First-principles data

Task: estimate the r2SCAN+rVV10 result for WF6(ads) on clean Ti(0001) (coverage 0.84 per nm², intact) (remark: partly dissociated, with a bond stretched by over 18%; the slab's magnetism is unchecked; the slab's magnetism is probably much exaggerated; at best metastable, as a reacted form is lower in r2SCAN+rVV10; some Bader basins are ill defined).
Answer: net charge of the adsorbed species by Bader partitioning -1.86 e

Task: estimate the PBE0-D3(BJ)//ωB97X-D3(BJ) result for gaseous ZnEt(NMe2) (name: (dimethylamido)(ethyl)zinc) (remark: not checked against measurements).
Answer: vertical IP 7.34 eV

Q: What does RPBE ΔSCF on r2SCAN+rVV10 geometries give for an N atom (bonded to 2 C and Si, and to Si of the surface; one of 2 alike) of intact adsorbed SiH2(NMe2)2 on bare CoSi2(111), ending in a Si-Co-Si trilayer (coverage 0.91 per nm²) (remark: not checked against measurements; partly dissociated, with a bond stretched by over 18%)?
A: The core-level N 1s binding-energy shift (relative to N bonded to 2 C and Si in gaseous SiH2(NMe2)2, after adding the adsorbate-free surface's work function) is -0.15 eV.

Q: What does optB88-vdW//r2SCAN+rVV10 give for an inhibitor layer of 1-octanethiol (bound by OctSH → C8H17S* + ½ H2) on bare Cu(111) surface (1.48 nm² cell) (remark: r2SCAN+rVV10 missed its lab check on layers' densities and losses)?
A: The coverage-dependent reaction energy per added molecule (4 to 4.7 molecules per nm²) is -1.51 eV, the coverage-dependent reaction energy per added molecule (4.7 to 5.4 molecules per nm²) is -1.62 eV, the coverage-dependent reaction energy per added molecule (5.4 to 6.1 molecules per nm²) is -2.11 eV and the coverage-dependent reaction energy per added molecule (6.1 to 6.7 molecules per nm²) is 2.77 eV.